Y on Si's site in 4H-SiC (P63mc) (on the 2a site with 4 C neighbours at a mean 1.88 Å) was studied in DD-RSH-CAM (remark: this method missed its lab check), where its charge-state transition level (+/0) referenced to the VBM equals 0.34 eV, its charge-state transition level (+/0) under the CBM equals 3.00 eV, its charge-state transition level (0/−) referenced to the VBM equals 0.97 eV and its charge-state transition level (0/−) under the CBM equals 2.37 eV.

TaF5 on the bare molybdenum (110) surface (molecular adsorption, coverage 0.89 nm⁻²) was studied in r2SCAN+rVV10 (remark: partly dissociated, with a bond stretched by over 18%), where its Bader net charge on the adsorbed molecule or its fragments equals -1.28 e and its ΔΦ_ads equals 0.24 eV.

a polar o-phase (Pca21) HfO2 (111) film with 5 layers of metal ions and vacuum on both sides (polar axis along c, 1 O per surface replaced by 2 F each, per 45 Å² cell) was studied in r2SCAN+rVV10 (remark: not checked against measurements), where its avg. O bond length (O CN = 4, positive polar face) equals 2.17 Å and its average Bader charge of 4-fold coordinated O on the positive polar surface equals -1.34 e.

the gas-phase reaction MgCp(NCO) → MgCp + NCO was studied in PBE0-D3(BJ) (remark: not checked against measurements), where its bond dissociation enthalpy at 298 K equals 459.1 kJ mol⁻¹ and its molar reaction entropy Δ_rS_m at 298 K and 1 bar equals 156 J/(mol K).